bare Mo(110) slab, reaction Si(nPr)(OMe)3 → SiC5H13O2* + CH2O* + H* (in which further bonds part too; Si(nPr)(OMe)3 = trimethoxy(propyl)silane), 1.12 nm² cell, gas at 10 Pa; transition-state theory on optB88-vdW//r2SCAN+rVV10 (remark: r2SCAN+rVV10 missed its lab check on sticking probabilities; the adsorbed molecule has a nearly broken bond; with estimated vibrations); Arrhenius activation energy for reaction from the adsorbed state (250 °C): 0.38 eV; lg(k/s⁻¹) for the reaction starting from the adsorbed state, 250 °C: 9.6
bare W(110) slab, reaction [C4H10O3P]H* + Hf(OtBu)4 → [C4H10O3P]Hf(OtBu)3* + tBuOH (Hf(OtBu)4 = tetrakis(tert-butoxo)hafnium) at a full inhibitor layer of butylphosphonic acid (bound by BuPO3H2 → PC4H10O3* + ½ H2; 5.4 per nm²), 1.48 nm² cell, gas at 10 Pa; transition-state theory on r2SCAN+rVV10 (remark: not checked against measurements; a lower path may exist; from a constrained structure, not a true saddle; with estimated vibrations); Arrhenius activation energy for reaction from the adsorbed state (250 °C): 5.83 eV; log₁₀ of the Arrhenius prefactor for the surface reaction starting from the adsorbed state, in s⁻¹, at 250 °C: 9.7; lg(k/s⁻¹) for the reaction starting from the adsorbed state, 250 °C: -46.4; log10 of the reactive uptake coefficient at 250 °C: -59.9
m-ZrO$_{2}$(-111) hydroxylated with 4.5 bridging OH nm⁻², reaction O-H* + Hf(NMe2)4 → O-Hf(NMe2)3* + HNMe2 (Hf(NMe2)4 = tetrakis(dimethylamido)hafnium) at a full inhibitor layer of bis(dimethylamino)dimethylsilane (bound by SiMe2(NMe2)2 + H* → SiC4H12N* + C2H7N; 2.3 per nm²), less one molecule per cell,, 1.33 nm² cell, gas at 10 Pa; transition-state theory on HSE06-D3(BJ)//r2SCAN+rVV10 (remark: not checked against measurements; with estimated vibrations); Arrhenius activation energy for reaction from the adsorbed state (250 °C): 0.46 eV; lg(k/s⁻¹) for the reaction starting from the adsorbed state, 250 °C: 8.7; log10 of the rate constant of the reverse reaction in s⁻¹ at 250 °C: 8.3; log10 of the reactive uptake coefficient at 250 °C: 0.0
amorphous SiO$_{2}$ with 4.1 OH per 100 Å² of surface, reaction O-H* + HfCp(OMe)3 → O-Hf(C5H5)(OMe)2* + MeOH (HfCp(OMe)3 = (cyclopentadienyl)trimethoxohafnium) at a full inhibitor layer of bis(dimethylamino)dimethylsilane (bound by SiMe2(NMe2)2 + H* → SiC4H12N* + C2H7N; 2.1 per nm²), less one molecule per cell,, 1.45 nm² cell, gas at 10 Pa; transition-state theory on rev-vdW-DF2//r2SCAN+rVV10 (remark: not checked against measurements; one patch of a glass that a learned potential made; the reference layer relaxed to a lower form; the slab has a lower form; with estimated vibrations); Arrhenius activation energy for reaction from the adsorbed state (250 °C): 0.31 eV; lg(k/s⁻¹) for the reaction starting from the adsorbed state, 250 °C: 6.1; log10 of the rate constant of the reverse reaction in s⁻¹ at 250 °C: 10.5; log10 of the reactive uptake coefficient at 250 °C: -5.7
bare Ru(0001) slab, reaction TiCl4 → TiCl3* + Cl* at a full inhibitor layer of aniline (bound by aniline → C6H6N* + ½ H2; 1.9 per nm²), 1.57 nm² cell, gas at 10 Pa; transition-state theory on r2SCAN+rVV10 (remark: not checked against measurements; with estimated vibrations); Arrhenius activation energy for reaction from the adsorbed state (250 °C): 0.08 eV; log₁₀ of the Arrhenius prefactor for the surface reaction starting from the adsorbed state, in s⁻¹, at 250 °C: 13.1; lg(k/s⁻¹) for the reaction starting from the adsorbed state, 250 °C: 12.3; log10 of the rate constant of the reverse reaction in s⁻¹ at 250 °C: 10.7; log10 of the forward rate per site in s⁻¹ at 250 °C, ignoring the reverse reaction: 4.2
bare Cu(111) slab, reaction Ta(NMe2)5 → C10H29N5Ta* + H* (by C-H scission; Ta(NMe2)5 = pentakis(dimethylamido)tantalum) at a full inhibitor layer of acetic acid (bound by AcOH → C2H3O2* + ½ H2; 6.7 per nm²), less one molecule per cell,, 1.48 nm² cell, gas at 10 Pa; transition-state theory on optB88-vdW//r2SCAN+rVV10 (remark: not checked against measurements; the inhibitors move aside, over an unknown barrier; with estimated vibrations); Arrhenius activation energy for reaction from the adsorbed state (250 °C): 1.76 eV; lg(k/s⁻¹) for the reaction starting from the adsorbed state, 250 °C: -2.8; log10 of the rate constant of the reverse reaction in s⁻¹ at 250 °C: -1.3; log10 of the reactive uptake coefficient at 250 °C: -13.5
clean TiN(100), reaction Ru(tmm)(CO)3 → Ru(tmm)(CO)2* + CO* (Ru(tmm)(CO)3 = tricarbonyl(trimethylenemethane)ruthenium) at a full inhibitor layer of acetylacetone (enol) (bound by Hacac → C5H7O2* + ½ H2; 3.4 per nm²), 1.78 nm² cell, gas at 10 Pa; transition-state theory on optB88-vdW//r2SCAN+rVV10 (remark: not checked against measurements; from a constrained structure, not a true saddle; its electronic state is in doubt; with estimated vibrations); Arrhenius activation energy for reaction from the adsorbed state (250 °C): 3.31 eV; lg(k/s⁻¹) for the reaction starting from the adsorbed state, 250 °C: -20.6
amorphous Si$_{3}$N$_{4}$ surface with 4.3 NH$_{2}$ nm⁻² and 4.3 NH nm⁻², reaction N-H* + SiHCl3 → N-SiHCl2* + HCl, 1.16 nm² cell, gas at 10 Pa; transition-state theory on optB88-vdW//r2SCAN+rVV10 (remark: r2SCAN+rVV10 missed its lab check on sticking probabilities; includes a surface proton's move; its edge-sharing tetrahedra may be unusually reactive; one patch of a glass that a learned potential made; the slab has a lower form); Arrhenius activation energy for reaction from the adsorbed state (250 °C): 0.47 eV; lg(k/s⁻¹) for the reaction starting from the adsorbed state, 250 °C: 8.3
amorphous Al$_{2}$O$_{3}$ with 7.2 OH per 100 Å² of surface, reaction [C2F3O2]* + Mo(CO)6 → [C2F3O2]Mo(CO)5* + CO at a full inhibitor layer of CF3COOH (bound by CF3COOH + OH* → C2O2F3* + H2O; 3.6 per nm²), 1.11 nm² cell, gas at 10 Pa; transition-state theory on HSE06-D3(BJ)//r2SCAN+rVV10 (remark: not checked against measurements; an unconfirmed saddle; one patch of a glass that a learned potential made; the slab has a lower form; with estimated vibrations); Arrhenius activation energy for reaction from the adsorbed state (250 °C): 1.64 eV; lg(k/s⁻¹) for the reaction starting from the adsorbed state, 250 °C: -3.0; log10 of the rate constant of the reverse reaction in s⁻¹ at 250 °C: 8.7; log10 of the reactive uptake coefficient at 250 °C: -15.4
Si(100)-(2×1) with two H per dimer, one on each dimer atom, reaction Si-H* + Ru(chd)(CO)3 → Si-Ru(CO)3(chd·H)* (Ru(chd)(CO)3 = tricarbonyl(1,3-cyclohexadiene)ruthenium), 1.18 nm² cell, gas at 10 Pa; transition-state theory on ωB97M-V//r2SCAN+rVV10 (remark: r2SCAN+rVV10 missed its lab check on sticking probabilities; the saddle may be that of another motion; with estimated vibrations); Arrhenius activation energy for reaction from the adsorbed state (250 °C): 1.46 eV; lg(k/s⁻¹) for the reaction starting from the adsorbed state, 250 °C: -0.5; log10 of the rate constant of the reverse reaction in s⁻¹ at 250 °C: 0.9; log10 of the forward rate per site in s⁻¹ at 250 °C, ignoring the reverse reaction: -9.5
Cu$_{2}$O(100) with a bridging OH density of 5.6 nm⁻², as a model of the native oxide on Cu, reaction Ru(EtCp)2 → C14H17Ru* + H* (by C-H scission, and then H2O leaves to the gas; Ru(EtCp)2 = bis(ethylcyclopentadienyl)ruthenium) at a full inhibitor layer of ethanol (bound by EtOH + OH* → C2H5O* + H2O; 5.6 per nm²), less one molecule per cell,, 1.43 nm² cell, gas at 10 Pa; transition-state theory on optB88-vdW//r2SCAN+rVV10 (remark: not checked against measurements; from a constrained structure, not a true saddle; the highest top is that of the by-product's leaving; with estimated vibrations); Arrhenius activation energy for reaction from the adsorbed state (250 °C): 1.80 eV; lg(k/s⁻¹) for the reaction starting from the adsorbed state, 250 °C: -3.3; log10 of the reactive uptake coefficient at 250 °C: -14.0
amorphous HfO$_{2}$ with 6.7 OH per 100 Å² of surface, reaction O-H* + HfCp(NMe2)3 → O-Hf(C5H5)(NMe2)2* + HNMe2 (HfCp(NMe2)3 = (cyclopentadienyl)tris(dimethylamido)hafnium) at a full inhibitor layer of (dimethylamino)trimethylsilane (bound by SiMe3(NMe2) + H* → SiC3H9* + C2H7N; 2.5 per nm²), less one molecule per cell,, 1.19 nm² cell, gas at 10 Pa; transition-state theory on ωB97M-V//r2SCAN+rVV10 (remark: not checked against measurements; one patch of a glass that a learned potential made; with estimated vibrations); Arrhenius activation energy for reaction from the adsorbed state (250 °C): 0.62 eV; lg(k/s⁻¹) for the reaction starting from the adsorbed state, 250 °C: 4.3; log10 of the reactive uptake coefficient at 250 °C: -5.9
a-MoO$_{3}$ with 4.1 OH/nm² (Mo native oxide model), reaction O-H* + HfCl4 → O-HfCl3* + HCl at a full inhibitor layer of (dimethylamino)trimethylsilane (bound by SiMe3(NMe2) + H* → SiC3H9* + C2H7N; 2.7 per nm²), 1.46 nm² cell, gas at 10 Pa; transition-state theory on rev-vdW-DF2//r2SCAN+rVV10 (remark: not checked against measurements; a surface atom is drawn up, over an unknown barrier; from a constrained structure, not a true saddle; one patch of a glass that a learned potential made; the products lie above the transition state; with estimated vibrations); Arrhenius activation energy for reaction from the adsorbed state (250 °C): 0.49 eV; lg(k/s⁻¹) for the reaction starting from the adsorbed state, 250 °C: 8.4; log10 of the reactive uptake coefficient at 250 °C: -4.4
amorphous Ta$_{2}$O$_{5}$ with 4.7 OH per 100 Å² of surface, reaction C6H6N* + H2O → aniline + OH* at a full inhibitor layer of aniline (bound by aniline + OH* → C6H6N* + H2O; 3.9 per nm²), 1.27 nm² cell, gas at 10 Pa; transition-state theory on HSE06-D3(BJ)//r2SCAN+rVV10 (remark: r2SCAN+rVV10 missed its lab check on layers' densities and losses; one patch of a glass that a learned potential made; the slab has a lower form); Arrhenius activation energy for reaction from the adsorbed state (250 °C): 0.48 eV; lg(k/s⁻¹) for the reaction starting from the adsorbed state, 250 °C: 7.6; log10 of the rate constant of the reverse reaction in s⁻¹ at 250 °C: 4.1; E$_{a}$,des of the gaseous product at 250 °C (Arrhenius): 1.33 eV; log10[k$_{des}$(product) (s⁻¹)] at 250 °C: 5.4; log10 of the reactive uptake coefficient at 250 °C: -2.0
bare Ge(100), with buckled dimers (p(2×2)), reaction AsH3 → AsH2* + H*, 1.28 nm² cell, gas at 10 Pa; transition-state theory on optB88-vdW//r2SCAN+rVV10 (remark: r2SCAN+rVV10 missed its lab check on sticking probabilities; a lower path may exist); Arrhenius activation energy for reaction from the adsorbed state (250 °C): 0.38 eV; lg(k/s⁻¹) for the reaction starting from the adsorbed state, 250 °C: 8.7; log10 of the rate constant of the reverse reaction in s⁻¹ at 250 °C: 2.7; log10 of the forward rate per site in s⁻¹ at 250 °C, ignoring the reverse reaction: 3.0
amorphous Si$_{2}$N$_{2}$O substrate exposing 1.7 NH$_{2}$, 3.4 OH and 3.4 NH sites per square nanometer, reaction O-H* + SiH3Cl → O-SiH3* + HCl, 1.18 nm² cell, gas at 10 Pa; transition-state theory on rev-vdW-DF2//r2SCAN+rVV10 (remark: this method missed its lab check on sticking probabilities; its edge-sharing tetrahedra may be unusually reactive; one patch of a glass that a learned potential made; the slab has a lower form; with estimated vibrations); Arrhenius activation energy for reaction from the adsorbed state (250 °C): 0.64 eV; lg(k/s⁻¹) for the reaction starting from the adsorbed state, 250 °C: 5.6; log10 of the rate constant of the reverse reaction in s⁻¹ at 250 °C: 6.5; log10 of the reactive uptake coefficient at 250 °C: -7.5
bare Pt(111) slab, reaction Ru(tmm)(CO)3 → Ru(tmm)(CO)2* + CO* (Ru(tmm)(CO)3 = tricarbonyl(trimethylenemethane)ruthenium) at a full inhibitor layer of trimethoxy(propyl)silane (bound by Si(nPr)(OMe)3 → SiC6H15O3* + ½ H2; 1.8 per nm²), less one molecule per cell,, 1.67 nm² cell, gas at 10 Pa; transition-state theory on r2SCAN+rVV10 (remark: not checked against measurements; with estimated vibrations); Arrhenius activation energy for reaction from the adsorbed state (250 °C): 0.34 eV; log₁₀ of the Arrhenius prefactor for the surface reaction starting from the adsorbed state, in s⁻¹, at 250 °C: 13.1; lg(k/s⁻¹) for the reaction starting from the adsorbed state, 250 °C: 9.8; log10 of the rate constant of the reverse reaction in s⁻¹ at 250 °C: 9.4; log10 of the forward rate per site in s⁻¹ at 250 °C, ignoring the reverse reaction: 4.2